Calculated properties

DFT (r2SCAN) gives hexagonal CaMgIn (10$\bar{1}$0) (space group P$\bar{6}$2m) (6.9 Å thick) an electron work function of 2.98 eV. r²SCAN+D3(BJ) gives monoclinic Hf$_{2}$Mo$_{3}$Ge$_{4}$ (010) (space group P2$_{1}$/c) (10.2 Å thick) an electron work function of 3.85 eV. DFT (r2SCAN) gives I substituting for S (site 1 of 5) in a sheet of TiMo2S5Se (1 in 15) (remark: doubtful) an electron work function of 5.57 eV. DFT (LDA) gives a slab cut parallel to the (010) plane of MoPt$_{2}$Si$_{2}$Ge (around 9 Å in thickness, indices relative to the ordered structure's axes, outermost Si exchanged for Sn) an electron work function of 4.63 eV. DFT (r2SCAN) predicts that monoclinic Hf$_{2}$PdSi$_{2}$ (100) (space group C2/m) (13.4 Å thick) has an electron work function of 4.14 eV. rev-vdW-DF2 predicts that orthorhombic Ir$_{5}$Pt (010) (space group Cmmm) (11.6 Å thick) has an electron work function of 5.89 eV. DFT (r2SCAN) gives a neutral platinum vacancy (next to 5 Se and 1 Te) in a sheet of ordered PtSe$_{1.5}$Te$_{0.5}$ (24 atoms/cell) (remark: doubtful) an electron work function of 5.29 eV. hybrid DFT (HSE06) gives tetragonal Ag$_{4}$Cu (100) (space group P4/nmm) (11.4 Å thick) an electron work function of 4.12 eV. HISS predicts that hexagonal La$_{2}$PdAgGe$_{2}$ (11$\bar{2}$0) (space group P$\bar{6}$m2) (6.6 Å thick) has an electron work function of 3.84 eV. DFT (r2SCAN) gives rhombohedral Ba$_{2}$Pt (11$\bar{2}$0) (space group R$\bar{3}$m) (6.8 Å thick) an electron work function of 2.28 eV. hybrid DFT (HSE06) predicts that cubic YPo (001) (space group Fm$\bar{3}$m) (6.2 Å thick) has an electron work function of 3.32 eV. hybrid DFT (HSE06) predicts that trigonal Sc$_{3}$Sb$_{2}$S (11$\bar{2}$0) (space group P$\bar{3}$m1) (7.8 Å thick) has an electron work function of 3.86 eV. GAM predicts that monoclinic Mg$_{2}$YGa$_{4}$ (100) (space group C2/c) (8.1 Å thick) has an electron work function of 3.78 eV. DFT (PBEsol) gives the (11-20) surface of VPdS2 (space group P-6m2) (9.2 Å film) an electron work function of 4.63 eV. DFT (PBEsol) predicts that the (100) surface of Ta2NbMo5 (space group I4/mmm) (4.5 Å film) has an electron work function of 4.54 eV. DFT (r2SCAN) gives trigonal Fe$_{5}$Si (11$\bar{2}$0) (space group P$\bar{3}$m1) (3.9 Å thick) an electron work function of 4.78 eV. hybrid DFT (HSE06) predicts that tetragonal Ti$_{5}$Zn$_{2}$Al (100) (space group I4/mmm) (9.9 Å thick) has an electron work function of 3.95 eV. DFT (LDA) predicts that rhombohedral Ta$_{4}$Mo (0001) (space group R$\bar{3}$m) (14.1 Å thick) has an electron work function of 3.93 eV. MVS predicts that monoclinic PtPd$_{3}$P (110) (space group C2/m) (10.6 Å thick) has an electron work function of 4.47 eV. r²SCAN+SOC predicts that hexagonal BaAgBi (11$\bar{2}$0) (space group P$\bar{6}$m2) (7.3 Å thick) has an electron work function of 3.25 eV. DFT (PBEsol) predicts that monoclinic ordered AgTe$_{1.5}$S$_{0.5}$ (010) (space group Cc) (18.1 Å thick) has an electron work function of 4.28 eV. DFT (r2SCAN) gives tetragonal YAu$_{2}$Ga$_{2}$ (100) (space group P4/nmm) (6.4 Å thick) an electron work function of 4.33 eV. DFT (r2SCAN) predicts that orthorhombic V$_{3}$C (010) (space group Pnma) (6.5 Å thick) has an electron work function of 4.10 eV. r²SCAN+SOC gives the (001) surface of Ti3MoRh (space group Cmcm) (6.6 Å film) an electron work function of 4.48 eV. DFT (PBEsol) gives tetragonal Ta$_{3}$Ru$_{4}$Al (110) (space group P4/mmm) (4.3 Å thick) an electron work function of 4.58 eV. DFT (r2SCAN) gives orthorhombic LaNiAu$_{2}$ (001) (space group Cmcm) (3.7 Å thick) (remark: doubtful) an electron work function of 4.66 eV. DFT (LDA) predicts that a slab cut parallel to the (100) plane of NiAl$_{2}$ (~13 Å thick ({111} of the parent cubic lattice), outermost Al replaced by Si) has an electron work function of 4.97 eV. hybrid DFT (HSE06) predicts that monoclinic IrSnSe (001) (space group P2$_{1}$/c) (8.9 Å thick) has an electron work function of 4.91 eV. DFT (LDA) gives tetragonal Ru$_{4}$AuAl$_{5}$ (110) (space group P4/mmm) (4.3 Å thick) an electron work function of 4.87 eV. TM gives tetragonal V$_{2}$In (110) (space group I4/mmm) (4.5 Å thick) an electron work function of 4.53 eV. DFT (PBEsol) gives the (100) surface of Cu4Al (space group I4/m) (8.6 Å film) an electron work function of 4.43 eV. r²SCAN+SOC predicts that tetragonal Ti$_{3}$Rh$_{2}$Pd (110) (space group P4/mmm) (6.1 Å thick) has an electron work function of 4.20 eV.